Computed values

Q: What does DFT (r2SCAN) give for SrAl2Sb2O7 in No. 155?
A: The u_rms of O along c at 298 K is 0.117 Å and the O RMS displacement ⊥ c at 298 K is 0.108 Å.

Q: What does DFT (r2SCAN) give for Cu2GeS3 in Imm2?
A: The √⟨u_a²⟩ of Cu at 298 K is 0.117 Å, the rms displacement of Cu along the b axis at 298 K is 0.117 Å, the u_rms of Cu along c at 298 K is 0.120 Å, the √⟨u_a²⟩ of Ge at 298 K is 0.086 Å, the rms displacement of Ge along the b axis at 298 K is 0.083 Å and the u_rms of Ge along c at 298 K is 0.088 Å.